According to r2SCAN+rVV10, the band of the Hf-O stretch of OH bonded to Hf (one mode per cell) at the reacting site before the step Hf-O-H* + Ti(OMe)4 → Hf-O-Ti(OMe)3* + MeOH (earlier: HfCl4 binds at O-H and loses Cl as HCl, then H2O replaces the grafted group's Cl with OH, releasing HCl (three times)) on α-cristobalite SiO2(101) with 4.9 single silanols per nm² (1.6 nm² cell) has a mean length of the stretching bonds of 1.917 Å and a Cartesian force constant between the bond's two atoms (along the bond) of 25.1 eV/Å².